Computed values

crystal & case & method & closest zinc–fluorine distance, charge state +1 [Å] & distance of the Zn atom from the lattice site, charge +1 [Å] & closest zinc–fluorine distance, charge state -2 [Å] & distance of the Zn atom from the lattice site, charge -2 [Å] \\
\hline
rutile MgF2 & Zn_Mg center & DD-RSH-CAM & 1.81 & 0.00 & 2.29 & 0.71 \\